Calculated properties

crystal	system	theory	remark	result
Rh(100): cyclo[C(O)CHCHCHCHCH]* → cyclo[CCHCHCHCHCH]* + O*	-	RPBE//rev-vdW-DF2	-	E$_a$ from the adsorbed reactant 1.56 eV
surface dissociation AlH$_2$(N(CH$_3$)$_3$)* → AlH$_2$* + N(CH$_3$)$_3$* on RuAl(110) with Al/Ru termination	-	rev-vdW-DF2	this method missed its lab check	E$_a$ from the adsorbed reactant 1.64 eV
reaction AlCpI* → AlI* + (Cp)* on Al/Cu-terminated θ-CuAl2(101)	-	RPBE//rev-vdW-DF2	-	E$_a$ from the adsorbed reactant 0.13 eV
AlI$_3$* → AlI$_2$* + I* on Al$_3$Ti(110), Al-terminated, 3.6 CH$_3$CH(CH$_3$)O nm⁻² precoverage	1.4 nm² cell	rev-vdW-DF2	this method missed its lab check on clean surfaces' barriers; the layer rearranges into a higher form than its reference, and a lower one may exist; an adsorbed state may be short-lived; it may split as it lands; the saddle has no imaginary mode on a rigid slab	E$_a$ from the adsorbed reactant 0.00 eV
the reaction CH3OH* → CH2OH* + H* on Mo(110) precovered with 4.5 N(CH3)2 per nm²	1.12 nm² cell	r2SCAN+rVV10//rev-vdW-DF2	the same calculation in rev-vdW-DF2 missed its lab check on clean surfaces' barriers; the layer rearranges into a higher form than its reference, and a lower one may exist	E$_a$ from the adsorbed reactant 0.68 eV; transition-state energy relative to the separately adsorbed products 1.28 eV; TS energy vs. gas-phase reactant 0.31 eV
SiH$_2$I$_2$* → SiH$_2$I* + I* on Co/Si-terminated CoSi(100) with 1.3 iPr-amd per nm²	1.56 nm² cell, iPr-amd: N,N'-diisopropylacetamidinate	optB88-vdW//rev-vdW-DF2	the same calculation in rev-vdW-DF2 missed its lab check on clean surfaces' barriers	E$_a$ from the adsorbed reactant 0.58 eV; transition-state energy relative to the separately adsorbed products 1.51 eV; TS energy vs. gas-phase reactant -1.51 eV
surface reaction SiFI3(a) → SiI3(a) + F(a) on the Si termination of HfSi(210) (unit cell axes b < c < a)	-	optB88-vdW//rev-vdW-DF2	the same calculation in rev-vdW-DF2 missed its lab check; an adsorbate has partly split; it probably has a faster way to split	E$_a$ from the adsorbed reactant 1.36 eV
reaction AlH(Cp)* → AlH* + (Cp)* on Al-terminated D023-ZrAl3(110)	-	RPBE//rev-vdW-DF2	-	E$_a$ from the adsorbed reactant 0.49 eV